DFT results

| compound | symmetry | method | result | experimental value |
|---|---|---|---|---|
| intermetallic CoRuSn4 | I422, tetragonal | r²SCAN | total DOS at the Fermi energy calculated with SOC 0.31 per eV per atom | - |
| YBi2Cu2O4Se2 | I4/mmm | r²SCAN | optical reflectivity R at 450 nm 25 %; optical reflectivity R at 550 nm 24 %; optical reflectivity R at 633 nm 23 %; optical reflectivity R at 650 nm 23 % | - |
| MnFeIrGa | F-43m | r²SCAN | Mn spin moment magnitude (with SOC) 3.60 μ_B; Fe spin moment magnitude (with SOC) 2.97 μ_B; Ir spin moment magnitude (with SOC) 0.49 μ_B; total spin magnetic moment with spin-orbit coupling 6.97 μB per formula unit | - |
| calcium lanthanum manganese oxide Ca3LaMn4O12 | Pm, monoclinic | r2SCAN+U | J_s 0.70 T; P(E_F) 100 % | - |
| Bi2O2S | Pnnm, orthorhombic | r²SCAN | V_zz(Bi) -22.1 ×10²¹ V/m²; η_Q(Bi) 0.19; unsigned quadrupole coupling constant (QCC) of Bi 226 MHz; position of the highest-frequency peak in the bismuth NQR spectrum 37.5 MHz; V_zz(O) 2.76 ×10²¹ V/m²; η_Q(O) 0.79 | - |
| yttrium manganese rhodium phosphide Y2MnRh4P3 | P-4m2, tetragonal | r²SCAN | yttrium 4d occupation number per atom 2.1; band center ε_4d − E_F of occupied Y states -3.04 eV; manganese 3d occupation number per atom 5.6; band center ε_3d − E_F of occupied Mn states -3.00 eV; rhodium 4d occupation number per atom 8.3; band center ε_4d − E_F of occupied Rh states -3.47 eV | - |
| intermetallic Hf4Co3Ru | I4/mmm, tetragonal | r²SCAN | intraband plasma frequency 3.88 eV; rms Fermi velocity ⟨v_F²⟩^(1/2) 4.59 ×10⁵ m/s; electrical resistivity times electron MFP 15.7 ×10⁻¹⁶ Ω m²; minimum plasma energy ħω_p 3.67 eV; Drude plasma energy (maximum over directions) 3.99 eV; best-axis ρλ 14.8 ×10⁻¹⁶ Ω m² | - |
| intermetallic CaNiCu | Cm, monoclinic | r²SCAN | interband imaginary permittivity ε″ at 3 eV 8.2; interband imaginary permittivity ε″ at 5 eV 4.5 | - |
| hafnium tin sulfide HfSnS3 | P2_1/m, monoclinic | r2SCAN+rVV10 | convex hull distance ΔE_hull 92 meV/atom; cohesive energy E_c 5.09 eV per atom; ρ_calc 5.47 g cm⁻³; formation energy with SOC -1.206 eV per atom | HfSnS3 (orthorhombic, Pnma): density = 5.578 g/cm³ (calculated from X-ray cell) |
| C10H10Cl2HgN6O2 | P-1, triclinic | HSE | theoretical lowest direct bandgap 3.51 eV; bandgap calculated with spin–orbit coupling (SOC) 3.48 eV; theoretical direct gap E_g,dir with spin-orbit coupling included 3.48 eV | - |
| strontium tungsten nitride Sr3WN3 | Cmcm, orthorhombic | r²SCAN | bandgap calculated with spin–orbit coupling (SOC) 0.00 eV | - |
| DyHoO2Te | P21/m | r²SCAN | V_zz(Te) 5.24 ×10²¹ V/m²; η_Q(Te) 0.69 | - |
| lanthanum rhodium platinum phosphide La2RhPtP2 | P-6m2, hexagonal | r²SCAN | theoretical bandgap 0.00 eV | - |
| silver copper indium chloride AgCuInCl6 | C2, monoclinic | r²SCAN | E_f -0.99 eV per atom | - |
| hafnium iridium germanide HfIrGe | Pnma, orthorhombic | r²SCAN | hafnium 5d occupation number per atom 3.1; band center ε_5d − E_F of occupied Hf states -3.00 eV; iridium 5d occupation number per atom 8.0; band center ε_5d − E_F of occupied Ir states -3.50 eV; germanium 4s occupation number per atom 1.3; band center ε_4s − E_F of occupied Ge states -10.20 eV | - |
| yttrium gold aluminum silicide Y2Au4AlSi3 | P-4m2, tetragonal | r²SCAN | silicon 3p occupation number per atom 3.2; band center ε_3p − E_F of occupied Si states -4.02 eV | - |
| ScOF | P2_1/c, monoclinic | r²SCAN | effective mass m_n* for electrons 39° away from the a axis 3.2 m₀; m_e* at 39° from the ab-plane normal 7.2 m₀; electron effective mass along b 14 m₀ | - |
| lutetium bismuth chloride LuBiCl6 | C2, monoclinic | r2SCAN+rVV10 | effective mass of electrons in the layer plane 3.2 m₀; electron density-of-states effective mass 5.6 m₀; effective DOS N_c (T = 300 K) 3.4e+20 cm^-3; energy of the next conduction band above the lowest one 0.27 eV; valence-band hole effective mass 3.4 m₀; effective hole mass in the layer plane 3.4 m₀ | - |
| ordered In0.5Ga0.5S | I4/mcm, tetragonal | r²SCAN | E_f -0.72 eV per atom | - |
| intermetallic NbFePd4 | Cmmm, orthorhombic | r²SCAN | C11 228 GPa; C12 149 GPa; C13 160 GPa; C22 263 GPa; C23 145 GPa; C33 226 GPa | - |
| Y3Rh2Ir | P4/mmm | r²SCAN | ρ_calc 9.22 g cm⁻³ | - |
| barium indium antimonide Ba3In2Sb4 | C2/c, monoclinic | HSE | theoretical bandgap 0.88 eV | - |
| Li4PdGeO6 | C2 | r2SCAN shifted to the HSE06 gap | direct optical absorption onset E_onset at 1 μm⁻¹ 3.98 eV; theoretical offset of the absorption onset above the band gap 0.27 eV; direct optical absorption onset E_onset at 10 μm⁻¹ 4.06 eV; α at 589 nm (direct transitions only) 0.00 per μm; ideal PCE at 0.5 μm absorber thickness (direct transitions only) 0.0 % | - |
| thallium calcium plutonium bromide TlCaPuBr6 | P-31c, trigonal | r2SCAN+U | magnetic moment per atom 0.56 μ_B/atom | - |